DFT results

[RPBE ΔSCF on r2SCAN+rVV10 geometries] Mo(110) slab with a p(2×1) array of O adatoms in threefold-coordinated hollows (½ monolayer), C atom (bonded to H and 2 C; C-C 1.39 to 1.46 Å) of intact adsorbed MgCp2, adsorption density 0.89 nm⁻² (remark: not checked against measurements; partly dissociated, with a bond stretched by over 18%): core-level C 1s binding-energy shift (relative to C bonded to H, 2 C and Mg in gaseous MgCp2, after adding the adsorbate-free surface's work function) = -1.07 eV
[r2SCAN ΔSCF on r2SCAN+rVV10 geometries] (101) surface of α-cristobalite SiO₂ bearing 2.4 trimethylsiloxy and 2.4 OH groups per square nanometer, C atom (in C3H6O2; bonded to 2 H and 2 C) of reacted EtCOOH (turned into C4H9O2 (with CH3 from the slab, on Si)), adsorption density 0.61 nm⁻² (remark: not checked against measurements; one of several forms of this termination; other products may be lower): core-level C 1s binding-energy shift (relative to C bonded to 2 H and 2 C in gaseous EtCOOH) = -2.00 eV, initial-state part of the C 1s shift (relative to C bonded to 2 H and 2 C in gaseous EtCOOH) = -1.02 eV, final-state (screening) part of the C 1s shift (relative to C bonded to 2 H and 2 C in gaseous EtCOOH) = -0.98 eV